Computed values

L12 PtNi3; HSEsol; net moment 0.7 μB/atom; vs experimental value: saturation moment per atom = 0.415 μB (Cu3Au type, 0 K, ordered state)
Sr2CoCuP2 (space group P-6m2), (11-20) surface, 3.9 Å film; r2SCAN; net moment 0.3 μB/atom
CrIn2S4 (space group No. 74); r2SCAN; net moment 0.5 μB/atom
LaMnSbO6 (space group P312), (11-20) surface, 5.1 Å film; vdW-DF-cx; net moment 0.3 μB/atom
U2SbAsSe2 (space group P21/m); r2SCAN; net moment 0.9 μB/atom
scheelite CeNbO4(001) slab, film thickness 11.2 Å; r2SCAN; net moment 0.2 μB/atom
Ru3CoNiAl5(110) slab (space group No. 99), film thickness 4.2 Å; BEEF-vdW; net moment 0.2 μB/atom
PuOF (space group No. 129); PBEsol+U+SOC; net moment 1.5 μB/atom
CrCoPt2(100) slab (space group No. 139), film thickness 3.7 Å; LDA (remark: not the ground state); net moment 1.6 μB/atom
DyMn2Ge2 (space group No. 139); r2SCAN; net moment 2.5 μB/atom
FePtO3 (space group No. 65); PBEsol; net moment 0.6 μB/atom
MoCo2(001) slab (space group No. 63), film thickness 6.1 Å; HSE06; net moment 1.0 μB/atom
Hf4Fe(100) slab (space group No. 87), film thickness 3.8 Å; HSE06; net moment 0.5 μB/atom
CoNi5(001) slab (space group No. 10), film thickness 6.0 Å; PBEsol; net moment 0.8 μB/atom
VSi2O6(001) slab (space group No. 15), film thickness 5.0 Å; HSE12s; net moment 0.1 μB/atom
ZrCoPt2, slab cut parallel to the (100) plane, film thickness ca. 8 Å, Miller indices {110} referred to the underlying tetragonal lattice; BEEF-vdW; net moment 0.3 μB/atom